Task: estimate the HSE06 result for interstitial carbon in monoclinic zirconia in P21/c (charge +1, spin 1/2, about C1 symmetry, nucleus: Zr with 7 O at 2.08 to 2.24 Å and 1 C at 2.39 Å, 2.39 Å from the atom with the most spin) (remark: this charge is never the stable one; the isotropic part lacks core polarization).
Answer: axial ⁹¹Zr hyperfine coupling b (A∥ = a + 2b) -5.65 MHz